Calculated properties

* V2Ru4ZnSn [P4/mmm], element: Sn: harmonic phonons in HSE06 (as a correction to r2SCAN's) lowest ω<sub>opt</sub>(Γ) from HSE06 (< 0 if imaginary) 117 cm-1, maximum HSE06 phonon frequency at Γ (no NAC) 321 cm-1, HSE06 frequency of the lowest cell-doubling zone-boundary mode (imaginary modes shown as negative) 92 cm-1, wavenumber of the largest imaginary mode at the HSE06 level (written as negative, 0 if absent) 0 cm-1, HSE06 maximum phonon frequency ω<sub>max</sub> 339 cm-1, ⟨ω<sub>ph</sub>⟩ (HSE06) 201 cm-1
* Ta<sub>2</sub>NbB<sub>3</sub>O<sub>12</sub> [#141]: harmonic phonons in HSE06 (as a correction to r2SCAN's) lowest ω<sub>opt</sub>(Γ) from HSE06 (< 0 if imaginary) 122 cm-1, maximum HSE06 phonon frequency at Γ (no NAC) 1160 cm-1, HSE06 frequency of the lowest cell-doubling zone-boundary mode (imaginary modes shown as negative) 88 cm-1, wavenumber of the largest imaginary mode at the HSE06 level (written as negative, 0 if absent) 0 cm-1, maximum phonon frequency (HSE06) 1189 cm-1, ⟨ω<sub>ph</sub>⟩ (HSE06) 554 cm-1
* SrPd<sub>3</sub>O<sub>4</sub> [#223], element: Sr: harmonic phonons in HSE06 (as a correction to r2SCAN's) lowest ω<sub>opt</sub>(Γ) from HSE06 (< 0 if imaginary) 153 cm-1, maximum HSE06 phonon frequency at Γ (no NAC) 578 cm-1, HSE06 frequency of the lowest cell-doubling zone-boundary mode (imaginary modes shown as negative) 78 cm-1, wavenumber of the largest imaginary mode at the HSE06 level (written as negative, 0 if absent) 0 cm-1, HSE06 maximum phonon frequency ω<sub>max</sub> 592 cm-1, ⟨ω<sub>ph</sub>⟩ (HSE06) 326 cm-1
* Tl2Pb2Zr2TaNbO12 [Pm], element: Zr: harmonic phonons in HSE06 (as a correction to r2SCAN's) lowest ω<sub>opt</sub>(Γ) from HSE06 (< 0 if imaginary) 21 cm-1, maximum HSE06 phonon frequency at Γ (no NAC) 851 cm-1, HSE06 frequency of the lowest cell-doubling zone-boundary mode (imaginary modes shown as negative) 6 cm-1, HSE06 maximum phonon frequency ω<sub>max</sub> 851 cm-1
* Ba<sub>2</sub>SrAu<sub>2</sub>Al<sub>2</sub>O<sub>5</sub> [#24]: harmonic phonons in HSE06 (as a correction to r2SCAN's) lowest ω<sub>opt</sub>(Γ) from HSE06 (< 0 if imaginary) 31 cm-1, maximum HSE06 phonon frequency at Γ (no NAC) 823 cm-1, HSE06 frequency of the lowest cell-doubling zone-boundary mode (imaginary modes shown as negative) 15 cm-1, wavenumber of the largest imaginary mode at the HSE06 level (written as negative, 0 if absent) 0 cm-1, HSE06 maximum phonon frequency ω<sub>max</sub> 834 cm-1, ⟨ω<sub>ph</sub>⟩ (HSE06) 284 cm-1
* pyrite-type MgO<sub>2</sub>: harmonic phonons in HSE06 (as a correction to r2SCAN's) lowest ω<sub>opt</sub>(Γ) from HSE06 (< 0 if imaginary) 229 cm-1, maximum HSE06 phonon frequency at Γ (no NAC) 982 cm-1, lowest HSE06 phonon frequency among modes that double the primitive cell (negative if imaginary) 164 cm-1, wavenumber of the largest imaginary mode at the HSE06 level (written as negative, 0 if absent) 0 cm-1, HSE06 maximum phonon frequency ω<sub>max</sub> 982 cm-1, ⟨ω<sub>ph</sub>⟩ (HSE06) 431 cm-1
* Be<sub>2</sub>SiO<sub>4</sub> [#148]: harmonic phonons in HSE06 (as a correction to r2SCAN's) lowest ω<sub>opt</sub>(Γ) from HSE06 (< 0 if imaginary) 161 cm-1, maximum HSE06 phonon frequency at Γ (no NAC) 1037 cm-1, HSE06 frequency of the lowest cell-doubling zone-boundary mode (imaginary modes shown as negative) 103 cm-1, wavenumber of the largest imaginary mode at the HSE06 level (written as negative, 0 if absent) 0 cm-1, maximum phonon frequency (HSE06) 1125 cm-1, ⟨ω<sub>ph</sub>⟩ (HSE06) 600 cm-1
* V2SiO4 [Pnma], element: V: harmonic phonons in HSE06 (as a correction to r2SCAN's, with PBEsol+U's Born charges) lowest ω<sub>opt</sub>(Γ) from HSE06 (< 0 if imaginary) 105 cm-1, maximum HSE06 phonon frequency at Γ (no NAC) 970 cm-1, HSE06 frequency of the lowest cell-doubling zone-boundary mode (imaginary modes shown as negative) 61 cm-1, wavenumber of the largest imaginary mode at the HSE06 level (written as negative, 0 if absent) 0 cm-1, HSE06 maximum phonon frequency ω<sub>max</sub> 1034 cm-1, ⟨ω<sub>ph</sub>⟩ (HSE06) 445 cm-1
* Cu<sub>2</sub>O [#64], element: Cu: harmonic phonons in HSE06 (as a correction to r2SCAN's) lowest ω<sub>opt</sub>(Γ) from HSE06 (< 0 if imaginary) 43 cm-1, maximum HSE06 phonon frequency at Γ (no NAC) 639 cm-1, HSE06 frequency of the lowest cell-doubling zone-boundary mode (imaginary modes shown as negative) 24 cm-1, wavenumber of the largest imaginary mode at the HSE06 level (written as negative, 0 if absent) 0 cm-1, HSE06 maximum phonon frequency ω<sub>max</sub> 661 cm-1, ⟨ω<sub>ph</sub>⟩ (HSE06) 257 cm-1 [measured: Cu2O (Pn-3m): highest zone-centre phonon = 79 meV, or 637 cm⁻¹ (Γ4- (Γ15-) mode)]